First-principles data

r2SCAN+rVV10 predicts that a Hg substitutional on In (site 2 of 3) in ordered In0.6Al0.4As in #160 (1 in 12) (remark: doubtful: the moment doesn't fit the electron count, so bands are partly filled on this k-mesh) has a total spin moment ms of the cell of 0.556 μB and a largest local magnetic moment (spin contribution) of 0.071 μB. GGA-PBE predicts that a (11-20)-oriented WC-type tantalum carbide surface (9.2 Å film) has a γ_surf of 2.49 J/m². Experiment gives TaC (phase not stated) a mean surface energy of 1.29 J/m² (1373 K). GGA-PBE gives FeNi2ZnAl2 in Pm a Zn–neighbour distance averaged over the 14 closest atoms of 2.671 Å. HSE06@PBE gives Mg4ZnO5 in C2/m a calculated largest Eg near the Fermi energy of 5.480 eV and a calculated ε(lowest unoccupied) − ε(highest occupied) of 5.480 eV.